When K$_2$PdF$_4$ [#12] is calculated with r2SCAN, the splitting of the top two valence bands is 0.00 eV.
We ran r2SCAN on ordered Ba$_{0.5}$Sr$_{0.5}$AuP [#164] and found that its density of states at the Fermi level is 0.076 per eV per atom.
When RbMnUSe$_3$ [#63] is calculated with r2SCAN+rVV10, the rubidium 4p occupation number per atom is 6.0, the band center ε_4p − E$_F$ of occupied Rb states is -12.08 eV, the manganese 3d occupation number per atom is 5.4, the band center ε_3d − E$_F$ of occupied Mn states is -3.65 eV, the uranium 6d occupation number per atom is 2.3 and the uranium 5f occupation number per atom is 3.1.
When Sr$_2$RuZn$_6$ [#164] is calculated with r2SCAN, the calculated bandgap energy is 0.00 eV.
We ran r2SCAN on ZrAs2O7 [C2/c] and found that its volume per atom is 14.3 Å^3/atom.
When CaGa$_6$Al$_2$ [#71] is calculated with r2SCAN, the reflection dip wavelength λ$_{dip}$ is 720 nm and the R at the reflectance dip is 65 %.
When YFeGa$_5$ [#123] is calculated with r2SCAN, the single-crystal elastic constant C11 is 170 GPa, the single-crystal elastic constant C12 is 24.1 GPa, the single-crystal elastic constant C13 is 52.2 GPa, the single-crystal elastic constant C33 is 162 GPa, the single-crystal elastic constant C44 is 58.9 GPa and the single-crystal elastic constant C66 is 46.7 GPa.
When La$_3$Au$_4$Si$_4$ [#71] is calculated with r2SCAN, the L* is 77, the a* is 1, the yellowness (b*) is 0.00 and the chroma in the CIE L*a*b* colour space is 1.
When Sc$_2$HfRu$_3$ [#123] is calculated with r2SCAN, the shortest Hf–Ru bond length is 2.76 Å and the shortest Sc–Ru bond length is 2.76 Å.
When Rb$_2$Tl$_2$Se$_2$S [#12] is calculated with r2SCAN + spin-orbit coupling, the spin splitting of the valence band is 0.00 meV, the k-linear spin-splitting coefficient of the valence band is 0.00 eV Å, the CB spin splitting is 0.00 meV and the CB spin-splitting coefficient α is 0.00 eV Å.
We ran r2SCAN on LaPt [#62] and found that its interband contribution to ε$_2$ at 0.5 eV is 62, its interband contribution to ε$_2$ at 0.75 eV is 49, its interband contribution to ε$_2$ at 1 eV is 28, its interband contribution to ε$_2$ at 1.25 eV is 17, its interband contribution to ε$_2$ at 1.5 eV is 13 and its interband contribution to ε$_2$ at 2 eV is 12.
When FrLaZnSe$_3$ [#63] is calculated with r2SCAN+rVV10, the DOS effective mass m$_d$* of the conduction band is 0.33 m0, the effective density of states at the conduction band edge at 300 K is 4.8e+18 per cm³, the energy separation to the next conduction band is 0.48 eV, the effective mass of holes is 1.2 m0, the DOS effective mass m*$_{DOS}$ (holes) is 2.5 m0 and the N$_V$ (300 K) is 9.9e+19 per cm³.